BaCa2NP in P4/mmm, at 6 GPa
functional: HSE12s
theoretical VBM–CBM gap: 0.4 eV

ZnWN2 in P63/mmc
functional: HSE06 hybrid DFT
bulk modulus: 297 GPa

Sb2O2Se in Immm, no. 71, at 1 GPa
functional: GGA-PBEsol
atomic volume: 20 Å³ per atom

Ta2NiMo6 intermetallic in C2/m, no. 12
functional: HSE12s
theoretical VBM–CBM gap: 0.0 eV

Y2AlCo3 intermetallic in R-3m, no. 166
functional: GGA-PBEsol
atomic volume: 15 Å³ per atom

VNi7Ge2 (vanadium nickel germanide) in I4/mmm, no. 139, at 4 GPa
functional: GGA-PBEsol
average DOS within approximately ±0.2 eV of the Fermi level: 0.434 states/eV per atom

La3TiAl2O9 (lanthanum titanium aluminum oxide) in P-3m1, no. 164, -1.5% biaxial strain in the (11-20) plane
functional: r2SCAN meta-GGA
a-axis length: 5.389 Å
unit-cell edge length c: 6.548 Å
D_calc: 6.584 g/cm3
mean nearest-neighbour distance: 2.037 Å
minimum first-shell coordination distance d_min of Al: 1.853 Å
distance from Al to its farthest first-shell neighbor: 1.901 Å

HfZr3Ti3Ga intermetallic in P3m1, no. 156
functional: OFR2
average DOS within approximately ±0.4 eV of the Fermi level: 1.052 states/eV per atom